initially bare Si(100), with buckled dimers (p(2×2)), after adding 13.5 F per nm², one impact of a neutral 25 eV Kr atom, incident along the normal, aimed at a point 0.1 Å from the highest Si atom, on a line that passes 1.30 Å from F 0.8 Å above the top and 1.50 Å from F 0.6 Å above the top, slab at 0 K; r2SCAN molecular dynamics (remark: the slab is thin for this impact; one trajectory, not a mean); greatest depth of the Kr (below the host's highest atom, negative above it) -1.08 Å
hafnium at the coincidence-lattice interface of molybdenum (110) with the oxygen-terminated (0001) face of α-quartz SiO2, solute coverage 1 atom per 1.19 nm², 17:6 coincidence cell, 4.7° rotation, SiO2 strained -0.9% and -4.3%; r²SCAN (remark: this method missed its lab check; an idealized interface, with no sites tried inside the SiO2; the partner has distorted; the conductor would break within itself first; the fracture surfaces are metastable; the bare oxygen-rich face may have a lower form); Rice-Wang change in the work of separation per solute atom (negative if embrittling) (solute on the Mo fracture surface) 0.86 eV; change in the work of separation per area (solute on the Mo fracture surface) 0.12 J/m²
tetragonal rutile tin dioxide, Ca at the Sn position (Ca_Sn), charge-state-specific ground-state geometry; HSE06 (remark: not checked against measurements); transition level above valence band (0/-1) 0.89 eV; pressure coefficient of the transition level's height above the valence band (0/-1) -2 meV/GPa; pressure coefficient of the transition level's depth below the conduction band (0/-1) 57 meV/GPa
gas-phase dissociative ionization e⁻ + Cu(hfac)2 → Cu(hfac)⁺ + hfac + 2 e⁻, hfac: hexafluoroacetylacetonato; ωB97M-V//ωB97X-D3(BJ) (remark: not checked against measurements); thermochemical threshold energy at 0 K 12.06 eV
bare (001) surface of monoclinic HfO2, surface Hf atom (bonded to 6 O; 0.8 Å below the adsorbate-free surface's top heavy atom) beside intact adsorbed BF3, adsorbed at an areal density of 0.95/nm²; PBEsol ΔSCF on r2SCAN+rVV10 geometries (remark: its lab check passed, but had no case like this; the surface is metastable, as it has a lower form; partly dissociated, with a bond stretched by over 18%; its calibration, in a metal, may not carry over; at best metastable, as a reacted form is lower; a bond of the surface opens; less sure for a transition metal in a compound); core-level Hf 4f7/2 binding energy (from the vacuum level of the adsorbate-free surface, calibrated to one measured line) 21.84 eV
rutile (titanium dioxide), Pd at the Ti position (Pd_Ti), overall spin moment 2 μB when the defect charge is +2, 1 μB when it is +1; HISS (remark: the same atoms are lower as another defect; depends on the cell's size; such values missed their lab check); effective phonon energy (charge +2, along the +2/+1 configuration coordinate) 34 meV; relaxation energy (charge +1, from the geometry of charge +2) 1.17 eV; Huang Rhys factor (charge +1, from the geometry of charge +2) 29; effective phonon energy (charge +1, along the +2/+1 configuration coordinate) 35 meV; emission width at 0 K (electron capture at charge +2) 0.52 eV
amorphous In-Ga mixed oxide with a molar In-to-Ga ratio of 1:1, O atom (bonded to 1 In and 2 Ga; 2.54 Å from the defect) at an O vacancy (charge +2; the missing O was bonded to 3 In and 1 Ga; nearest metals In at 2.1 Å, Ga at 2.2 Å, In at 2.3 Å, In at 2.6 Å and Ga at 3.4 Å); LAK on r2SCAN geometries (remark: such values missed their lab check; a learned potential made the glass); quadrupole coupling C_Q of ¹⁷O 5.22 MHz
α-quartz silica, K–C defect pair (K_i–C_O), overall spin moment 1 μB when the defect charge is 0, 0 μB when it is -1; r²SCAN (remark: this method missed its lab check); transition level above valence band (0/-1) 3.38 eV; transition level below conduction band (0/-1) 3.23 eV
film of SiO2 on (001) Si0.75Ge0.25 fully strained to Si, Si atom (bonded to 4 O at 1.60 to 1.65 Å; 4.8 Å from the defect's centre; 3.0 Å into the amorphous SiO2 from the interface) at interstitial H (charge +1; 4.8 Å into the amorphous SiO2 from the interface) in a stack; HSE06 (remark: one small model of the interface; the alloy is an ordered stand-in); intrinsic-atomic-orbital (IAO) charge of Si (ground state) 1.84 e
subsurface O interstitial in Ru(10-10), oxygen overlayer of 14.4 atoms/nm² (10 per cell), most loosely bound atom at its most stable interstitial site 2.15–4.3 Å deep, others left adsorbed; rev-vdW-DF2; vibrational frequency of O in the fixed host (lowest of three modes) 596 cm⁻¹; vibrational frequency of O in the fixed host (middle of three modes) 609 cm⁻¹; vibrational frequency of O in the fixed host (highest of three modes) 704 cm⁻¹
TaSi2 (space group P6222), C trapped at a vacancy of Ta, C next to 4 Si; r²SCAN (remark: not checked against measurements); binding energy of interstitial C to the vacancy (positive if they attract, without zero-point energy) 1.03 eV; binding energy of interstitial C to the vacancy (positive if they attract, with zero-point energy) 1.05 eV
the reaction AlH3(N(CH3)3)* → AlH3* + N(CH3)3* on Al/Ir-terminated IrAl(110) precovered with 9.8 F per nm², 1.02 nm² cell; harmonic transition-state theory on rev-vdW-DF2 (remark: this method missed its lab check on clean surfaces' barriers; the layer has a lower arrangement that the search missed; the surface itself rearranges; counts from the reactant's rearranged layer; the search may have missed a lower arrangement of the layer; may include a further rebuilding of the surface; no saddle was found on the path; may be too fast, as any rise to the separated fragments isn't counted); log10 of the reaction probability per collision from the gas (300 °C, if the layer doesn't block it) 0.0
amorphous In-Ga mixed oxide with a molar In-to-Ga ratio of 1:5, O atom (neighbours Ga at 1.84 Å (which has 5 O), Ga at 1.98 Å (5 O), In at 2.07 Å (6 O)), defect-free, melt-quenched sample 1, broadened by 1 eV, energy scale aligned to the experimental peak of ZnO; r2SCAN with a full core hole (remark: such values missed their lab check; a learned potential made the glass); onset of the O K-edge absorption (where the cross-section reaches 0.25 Mb) 532.12 eV; centroid of the O K-edge absorption (over 528 to 548 eV) 538.86 eV; peak energy of the O K-edge absorption (1st of 4 peaks) 533.9 eV; peak energy of the O K-edge absorption (2nd of 4 peaks) 536.0 eV; peak energy of the O K-edge absorption (3rd of 4 peaks) 540.4 eV; peak energy of the O K-edge absorption (4th of 4 peaks) 541.9 eV
polar orthorhombic (Pca21) Hf0.5Zr0.5O2 with Ba on 6.25% of the cation sites and compensating vacancies on 3.12% of the O sites, (111) film at +2% biaxial strain, one quasi-random Hf15Zr15Ba2O62 cell, lowest unconstrained path found for polarization reversal in 32 formula units; HSE06 on r2SCAN+rVV10 geometries (remark: not checked against measurements; the polar phase is strongly distorted; may be too low); switching barrier 42.2 meV per formula unit
β-Si3N4 (10-10) surface without adsorbates, surface Si atom (bonded to 3 N, and to C of the adsorbate; 0.5 Å above the adsorbate-free surface's top heavy atom; one of 2 alike) beside reacted AlMe3 (split into CH3Al (on N) and 2 × CH3 (on Si)), adsorbed at an areal density of 0.76/nm²; r2SCAN+rVV10 (remark: other products may be lower); shortest bond length Si-N 1.72 Å; longest bond length Si-N 1.79 Å; bond length Si-C (to the adsorbate) 1.84 Å
Ru-segregated Ir(111)/TiN(001) coincidence interface, solute coverage 1 atom per 1.02 nm², 16:11 coincidence cell, 4.3° rotation, TiN strained 3.6% and 0.3%; RPBE (remark: the same calculation in r2SCAN missed its lab check; an idealized interface, with no sites tried inside the TiN); Rice-Wang change in the work of separation per solute atom (negative if embrittling) (solute on the Ir fracture surface) -0.09 eV
O adatom on Hf/N-terminated HfN(100); RPBE//rev-vdW-DF2 (remark: the same calculation in rev-vdW-DF2 missed its lab check); formation energy (against H2O(g) and H2(g)) -1.15 eV
amorphous form of Ga2O3, O atom (bonded to 3 Ga; 3.63 Å from the defect) at an O vacancy holding two H (charge 0; as two H on metals; the missing O was bonded to 3 Ga; nearest metals Ga at 1.9 Å, Ga at 2.2 Å, Ga at 2.6 Å, Ga at 2.7 Å and Ga at 2.9 Å); r²SCAN (remark: such values missed their lab check; a learned potential made the glass); quadrupole coupling C_Q of ¹⁷O 5.39 MHz; field-gradient asymmetry η 0.18
amorphous In-Ga-Zn-O (In:Ga:Zn = 1:3:6), Zn atom (bonded to 4 O; 3.97 Å from the defect) at interstitial H (charge +1; as a hydroxyl; nearest metals Zn at 2.5 Å, Zn at 2.5 Å, Zn at 2.6 Å, Ga at 3.1 Å and In at 3.6 Å); r²SCAN (remark: such values missed their lab check; a learned potential made the glass; includes a lasting rearrangement of the glass); quadrupole coupling C_Q of ⁶⁷Zn 24.6 MHz; field-gradient asymmetry η 0.77
θ-alumina, H–Si defect pair (H_i–Si_Al), charge 0, C1 symmetry, local vibrational mode: the 3rd highest of 3, a bend or wag of H across its bonds to Si and Al; RPBE at r2SCAN's lattice; harmonic wavenumber 1277 cm-1
Si–N bond cleavage in the silicon nitride cluster model Si(OH)F2-NHSiH3 by F⁻ with NH4⁺ in aqueous solution, microsolvated by 3 additional H2O, c(preassociated etchant) = 1 mol/L, associative path; ωB97M-V/SMD//B3LYP-D4 (remark: this method missed its lab check; the change with temperature is unreliable; ωB97M-V's Si-N barriers are far below those from measured etch rates); Gibbs energy barrier at 80 °C (largest rise from the reactants or any minimum reached first) 49.6 kJ/mol; log10 of the Eyring rate per bond in s⁻¹ (80 °C, 1 mol/L of preassociated etchant) 5.5
Si-H cleavage by HF2⁻(aq) in SiH(OH)2-H, plus 3 explicit H2O, etchant conc. 1 M, proceeding associatively; ωB97M-V/C-PCM//B3LYP-D4 (remark: this method missed its lab check; the change with temperature is unreliable); log10 of the Eyring rate per bond in s⁻¹ (80 °C, 1 mol/L of etchant) 3.7
amorphous Ga-Zn mixed oxide with a molar Ga-to-Zn ratio of 2:1, O atom (bonded to 2 Ga and 1 Zn; 1.80 Å from the defect) at interstitial H (charge +1; as a hydroxyl; nearest metals Ga at 2.4 Å, Zn at 2.5 Å, Ga at 2.6 Å, Ga at 3.0 Å and Ga at 3.1 Å); HSE06 on r2SCAN geometries (remark: such values missed their lab check; a learned potential made the glass); quadrupole coupling C_Q of ¹⁷O 4.28 MHz
amorphous In-Ga mixed oxide with a molar In-to-Ga ratio of 1:2, O atom (bonded to 2 In and 2 Ga; to 2 In and 1 Ga without the defect; 2.79 Å from the defect) at an O vacancy holding one H (charge -1; as H on metal; the missing O was bonded to 1 In and 2 Ga; nearest metals Ga at 1.7 Å, Ga at 1.9 Å, In at 2.2 Å, In at 3.2 Å and Ga at 3.5 Å); LAK on r2SCAN geometries (remark: such values missed their lab check; a learned potential made the glass; the structure isn't a minimum in HSE06; metals trap two of the electrons, and in HSE06 such forms are almost never as stable as charge +1); quadrupole coupling C_Q of ¹⁷O 2.68 MHz
monoclinic zirconia (space group P21/c), Cu at the Zr position (Cu_Zr), overall spin moment 3 μB when the defect charge is +2, 2 μB when it is +1; DD-r2SCAN (remark: the same atoms are lower as another defect; the spin is unsure; the host also self-traps holes; such values missed their lab check); vertical photoionization energy (hole release from charge +2) 2.04 eV
gallium nitride, Mn–Mg defect pair (Mn_Ga–Mg_Ga), charge -1, spin 2, about Cs symmetry, nucleus: Mn with 4 N at 1.89 to 2.02 Å, part of the defect and with the most spin; PBEsol on HSE06 geometries (remark: not checked against measurements); quadrupole coupling eQVzz/h of ⁵⁵Mn 35.4 MHz
aluminum nitride, Mg at the Al position (Mg_Al), overall spin moment 1 μB when the defect charge is 0, 0 μB when it is -1; HISS + one-dimensional multiphonon theory with HSE06 coupling (remark: from an extrapolated curve; near or past the s-wave limit, so it only shows fast capture; such values missed their lab check badly, and real capture can be far faster); direct multiphonon capture cross-section at 300 K (hole capture at charge -1) 1.5e-12 cm²
C-type yttrium oxide, Cl at the O position (Cl_O), charge -1, spin 1, about C1 symmetry, nucleus: Y with 6 O at 2.23 to 2.37 Å, 3.53 Å from the atom with the most spin, mean of 2 alike; DD-PBE0 on HSE06 geometries (remark: hardly checked against measurements for such a metal; the orbital term is left out, and may be large; the isotropic part lacks core polarization); isotropic ⁸⁹Y hyperfine coupling a -12.7 MHz; axial ⁸⁹Y hyperfine coupling b (A∥ = a + 2b) -1.67 MHz
amorphous In-Zn oxide (In:Zn = 1:3), O atom (bonded to 4 Zn; 3.35 Å from the defect) at interstitial H (charge +1; as a hydroxyl; nearest metals Zn at 2.4 Å, Zn at 2.5 Å, In at 2.6 Å, In at 2.9 Å and Zn at 2.9 Å); r²SCAN (remark: not checked against measurements; a learned potential made the glass; includes a lasting rearrangement of the glass; without the cell's charged background, about 0.2 eV higher per unit of positive charge; with the core hole its sign may differ); initial-state O 1s binding-energy shift (relative to its element's mean in the defect-free film) -0.17 eV; initial-state O 1s binding-energy shift (relative to the same atom without the defect) -0.04 eV
bare Cu(111), C atom (bonded to O and Co; one of 2 alike) of intact adsorbed Co2(CO)8, coverage 1.14 per nm²; RPBE ΔSCF on r2SCAN+rVV10 geometries (remark: not checked against measurements; at best metastable, as a reacted form is lower; a charge-transfer final state, so the main line may lie higher); core-level C 1s binding-energy shift (relative to C bonded to O and Co in gaseous Co2(CO)8, a mean over 6 such atoms, after adding the adsorbate-free surface's work function) -2.35 eV
amorphous In-Ga-Zn-O (In:Ga:Zn = 1:1:2), O atom (bonded to 2 In and 2 Zn; 3.54 Å from the defect) at an O vacancy (charge +2; the missing O was bonded to 4 In; nearest metals In at 2.3 Å, In at 2.4 Å, In at 2.4 Å, Zn at 2.8 Å and In at 3.3 Å); r²SCAN (remark: not checked against measurements; a learned potential made the glass; includes a lasting rearrangement of the glass; without the cell's charged background, about 0.2 eV higher per unit of positive charge; with the core hole its sign may differ); initial-state O 1s binding-energy shift (relative to its element's mean in the defect-free film) 0.49 eV; initial-state O 1s binding-energy shift (relative to the same atom without the defect) -0.01 eV
amorphous In-Ga-Zn-O (In:Ga:Zn = 2:3:1), Ga atom (bonded to 4 O at 1.86 to 1.90 Å), defect-free, melt-quenched sample 3; HSE06 on r2SCAN geometries (remark: such values missed their lab check; a learned potential made the glass); quadrupole coupling C_Q of ⁷¹Ga -12.3 MHz